First-principles data

When amorphous In18.8Ga9.8Zn8.2Sn4.1O59.2 is calculated with r²SCAN+rVV10 (remark: a learned potential made the glass), the electronic dielectric constant is 4.19 and the ε_static is 14.9. We ran r²SCAN+rVV10 on amorphous Zn32.7Si11.5O55.8 (remark: a learned potential made the glass) and found that its electronic dielectric constant is 3.29 and its ε_static is 9.50. When amorphous Ta24La4.3Al2.1O69.6 is calculated with r²SCAN+rVV10 (remark: a learned potential made the glass), the electronic dielectric constant is 4.01 and the ε_static is 18.5. We ran r²SCAN+rVV10 on amorphous In14.1Sn13.5W6.1O66.3 (remark: a learned potential made the glass) and found that its electronic dielectric constant is 4.25 and its ε_static is 14.8. When amorphous Si28.4Al7.6O55.7N8.3 is calculated with r²SCAN+rVV10 (remark: a learned potential made the glass; the cells have voids), the electronic dielectric constant is 2.51 and the ε_static is 5.23. We ran r²SCAN+rVV10 on amorphous In34.4Sn4.7O60.9 (remark: a learned potential made the glass) and found that its electronic dielectric constant is 4.48 and its ε_static is 16.4. We ran r²SCAN+rVV10 on amorphous Si30.2Y10.6O24.9N34.3 (remark: a learned potential made the glass) and found that its electronic dielectric constant is 3.73 and its ε_static is 10.5. We ran r²SCAN+rVV10 on amorphous Hf25.2Al9.8O65 (remark: a learned potential made the glass) and found that its electronic dielectric constant is 4.06 and its ε_static is 18.8.